First-principles data

1. Ni<sub>2</sub>La<sub>3</sub>SrO<sub>8</sub> in Amm2, orthorhombic: r²SCAN+U and PBEsol+U (remark: has imaginary modes) electronic permittivity 10.2, refractive index 3.19, birefringence 1.162, reflectance below the gap 0.273, electronic polarisability 33.3 Å³ per formula unit, highest polar longitudinal frequency 692 cm-1
2. MnMgCa<sub>2</sub>Se<sub>4</sub> in P2/m, monoclinic: HSE06 electronic permittivity 5.79, refractive index 2.41, birefringence 0.012, reflectance below the gap 0.170, electronic polarisability 27.2 Å³ per formula unit